## amorphous InGaZnO4 (cooled at 270 K/ps), O atom (neighbours Ga at 1.87 Å (which has 3 O), Zn at 2.04 Å (4 O), In at 2.18 Å (5 O), In at 2.29 Å (6 O); 3.25 Å from the defect) at an O vacancy (charge 0; the missing O was bonded to 1 In and 2 Ga; nearest metals Ga at 1.7 Å, In at 2.0 Å, Ga at 2.1 Å, Ga at 3.0 Å and Zn at 3.3 Å)
HSE06 on r2SCAN geometries results
remark: such values missed their lab check; a learned potential made the glass; the sign means little, as η is near 1
quadrupole coupling C_Q of ¹⁷O: -2.75 MHz
field-gradient asymmetry η: 0.94

## aqueous-phase silicon–nitrogen bond scission by F⁻ in silicon oxynitride modeled as the Si(OSiH3)(NH2)2-NHSiH3 cluster, plus 3 explicit H2O, etchant conc. 1 M, proceeding associatively
ωB97M-V/SMD//B3LYP-D4 results
remark: this method missed its lab check; ωB97M-V's Si-N barriers are far below those from measured etch rates
gas-phase electronic part of the Gibbs energy barrier at 25 °C: -19.2 kJ/mol
continuum solvation part of the Gibbs energy barrier at 25 °C: 25.5 kJ/mol
zero-point part of the Gibbs energy barrier at 25 °C: 7.0 kJ/mol
thermal enthalpy part of the Gibbs energy barrier at 25 °C: -4.0 kJ/mol
entropic (-TΔS) part of the Gibbs energy barrier at 25 °C: 66.3 kJ/mol

## Al in place of one Rh atom 0.7 Å below the stepped Rh(211) surface
RPBE on rescaled rev-vdW-DF2 geometries results
remark: the same calculation in rev-vdW-DF2 missed its lab check on pure metals
substitution energy (Al taken from solid Al, Rh returned to solid Rh): -2.18 eV
segregation energy (from the like site 4.5 Å deep, negative if this site is favored): -0.50 eV

## cubic germanium (Ge) [Fd-3m, cubic], interstitial potassium atom at an extrinsic-type stacking fault lying in the (111) plane, charge state +1, relative to its most stable bulk site
r2SCAN (VASP) results
remark: not checked against measurements
site energy (0.4 Å from the fault's middle, beside 10 Ge): -0.025 eV
site energy (3.3 Å from the fault's middle, beside 6 Ge): -1.287 eV
site energy (6.2 Å from the fault's middle, beside 10 Ge): -0.024 eV